* ZnGa3ON3 (space group P1), F on O's site, site 1a at 0.48 0.48 0.7: HSE transition level above valence band (+1/0) 2.58 eV, transition level below conduction band (+1/0) 0.03 eV
* wurtzite AlN (space group P63mc), Ga on Al's site next to Mg on Al's site: r²SCAN binding energy (positive if they attract) (Ga_Al(0) + Mg_Al(0) → Ga_Al–Mg_Al(0)) 0.02 eV, binding energy (positive if they attract) (Ga_Al(0) + Mg_Al(-1) → Ga_Al–Mg_Al(-1)) -0.02 eV
* LuY3O6 (space group C2), interstitial H: HSE transition level above valence band (+1/-1) 3.41 eV, transition level below conduction band (+1/-1) 2.19 eV
* NiAs-type barium monoxide (space group P6_3/mmc, no. 194), (11-24) facet, top layer BaO, then BaO: r²SCAN outer atoms move out from slab middle (Ba) -0.06 Å, outer atoms move out from slab middle (O) -0.26 Å
* β-gallium(III) oxide, migration of the chromium interstitial, charge state +3, unpaired electrons: 3: CCSD(T) embedded in RPA+ (remark: In r2SCAN a form with the displaced host atom further from the guest, or the host further rearranged, lies up to 0.3 eV below the lowest compact form; By the program's test, r2SCAN's top is a crossing of two electronic states, and not a smooth saddle; this method missed its lab check) migration barrier (along [0 0 1]) 1.43 eV
* ScSb2S4Br (space group C2/m, no. 12): HSE calculated layer band gap 2.28 eV
* HgCd5O6 (space group C2/m, no. 12), (131) facet, top layer HgCd5O6, then HgCd5O6: r²SCAN surface energy 0.68 J/m²
* Sr7Zr(BO3)6 (space group R-3, no. 148), lanthanum dopant on a strontium site (La_Sr), 3a (0, 0, 0): r2SCAN with HSE06 band edges (remark: further charges may be stable) emission width at 300 K (hole capture at charge 0) 0.76 eV
* SrSi2B2O8 (space group Pnma, no. 62), (100) facet, top layer O (out of 3 O), then 2 B, 2 O (out of 3 O), 2 O, Sr, 2 O, 2 Si, O, O, 2 Si, 2 O, Sr, 2 O and 3 O: r²SCAN surface energy 0.69 J/m²
* ordered Cd0.5Zn0.5Te (space group Cm, no. 8), lithium dopant on a cadmium site (Li_Cd), 2a (0.24, 0, 0.91): r2SCAN+rVV10 with HSE06 band edges transition level above valence band (0/-1) 0.07 eV, transition level below conduction band (0/-1) 1.77 eV
* HgZnS2 (space group Cm), N on S's site, site 2a at 0.93 0 0.32: r2SCAN with HSE06 band edges unpaired electrons (charge +3) 2, unpaired electrons (charge +2) 1, unpaired electrons (charge +1) 0.00, unpaired electrons (charge -1) 0.00
* Cu2GaBS4 (space group I-4), S on Ga's site: r2SCAN with HSE06 band edges (remark: further charges may be stable) unpaired electrons (charge 0) 1, unpaired electrons (charge -1) 0.00, unpaired electrons (charge -2) 1, unpaired electrons (charge -3) 0.00
* alpha-copper(I) tetrachloroaluminate, chlorine vacancy (V_Cl): DD-RSH-CAM transition level above valence band (+1/0) 3.87 eV, transition level below conduction band (+1/0) 3.51 eV, transition level above valence band (0/-1) 4.16 eV, transition level below conduction band (0/-1) 3.21 eV
* BaSnS2 (space group P21/c), (010) surface, ending in BaS over Sn: r2SCAN+rVV10 outer atoms move out from slab middle (Ba) -0.03 Å, outer atoms move out from slab middle (S) 0.02 Å
* ZnIn2TeSe3 (space group P1, no. 1), self-localized electron: r2SCAN+rVV10 (remark: no self-trapped carrier was found) trapping energy 0.00 eV
* CsSr2Nb3O10 (space group P4/mmm), (101) surface, ending in half a plane of O over O and Sr: r²SCAN calculated gap at face 1.83 eV